amorphous SiO2 with 4.1 Si-CH3 per nm², Cl atom (in Cl3Hf; bonded to Hf; one of 3 alike) of reacted HfCl4 (split into Cl3Hf (on O) and Cl (on Si)), coverage 0.69 per nm² by HSE06 ΔSCF on r2SCAN+rVV10 geometries (remark: its lab check passed, but had no case like this; one small patch, and a learned potential made the glass; other products may be lower) → core-level Cl 2p3/2 binding energy (from the vacuum level of the adsorbate-free surface, calibrated to one measured line) 204.74 eV
pristine RuAl(110), Cl atom (bonded to Al and 2 Ru of the surface) of reacted SiH2Cl2 (split into ClSi (on Ru), 2 × H (on Ru) and Cl (on Al and Ru)), surface coverage 1.00 nm⁻² by PBEsol ΔSCF on r2SCAN+rVV10 geometries (remark: its lab check passed, but had no case like this; other products may be lower) → core-level Cl 2p3/2 binding energy (from the Fermi level, calibrated to one measured line) 198.97 eV
F/Si(100)-(2×1) (1 ML, one F per dimer atom), Cl atom (bonded to Si of the surface) of reacted SiHCl3 (split into Cl2FHSi (with F from the slab, with no bond to the surface) and Cl (on Si)), surface coverage 0.85 nm⁻² by r2SCAN ΔSCF on r2SCAN+rVV10 geometries (remark: its lab check passed, but had no case like this; other products may be lower) → core-level Cl 2p3/2 binding energy (from the vacuum level of the adsorbate-free surface, calibrated to one measured line) 205.09 eV
uncovered (111) face of iridium, Cl atom (bonded to 3 Ir of the surface; one of 2 alike) of the adsorbed product of the step SiH2Cl* → SiH2* + Cl* (earlier: SiH2Cl2 dissociates at its bond to Cl), surface coverage 0.98 nm⁻² by PBEsol ΔSCF on r2SCAN+rVV10 geometries (remark: its lab check passed, but had no case like this; one H had left the Si atom beforehand, which the equation doesn't show; the product may have lower forms) → core-level Cl 2p3/2 binding energy (from the Fermi level, calibrated to one measured line) 198.78 eV
clean (0001) face of Al2O3 in the alpha phase, Cl atom (bonded to Zr) of intact adsorbed ZrCl4, surface coverage 0.73 nm⁻² by PBEsol ΔSCF on r2SCAN+rVV10 geometries (remark: its lab check passed, but had no case like this) → core-level Cl 2p3/2 binding energy (from the vacuum level of the adsorbate-free surface, calibrated to one measured line) 203.36 eV
uncovered (0001) face of ruthenium, Cl atom (bonded to Ta, and to 2 Ru of the surface; one of 2 alike) of intact adsorbed TaCl5, surface coverage 0.99 nm⁻² by RPBE ΔSCF on r2SCAN+rVV10 geometries (remark: its lab check passed, but had no case like this) → core-level Cl 2p3/2 binding energy (from the Fermi level, calibrated to one measured line) 199.00 eV
(10-10) face of beta-Si3N4 bearing 4.5 NH2 and 4.5 NH species per square nanometre, Cl atom (in Cl3Hf; bonded to Hf) of the adsorbed product of the step N-H* + HfCl4 → N-HfCl3* + HCl, surface coverage 0.76 nm⁻² by r2SCAN ΔSCF on r2SCAN+rVV10 geometries (remark: its lab check passed, but had no case like this; the product may have lower forms) → core-level Cl 2p3/2 binding energy (from the vacuum level of the adsorbate-free surface, calibrated to one measured line) 203.79 eV
OH-terminated m-HfO2(-111) (terminal OH: 2.3 nm⁻², bridging OH: 2.3 nm⁻²), Cl atom (bonded to Ta; Cl-Ta 2.33 Å) of intact adsorbed TaCl5, surface coverage 0.76 nm⁻² by r2SCAN ΔSCF on r2SCAN+rVV10 geometries (remark: its lab check passed, but had no case like this; a bond of the surface opens) → core-level Cl 2p3/2 binding energy (from the vacuum level of the adsorbate-free surface, calibrated to one measured line) 203.63 eV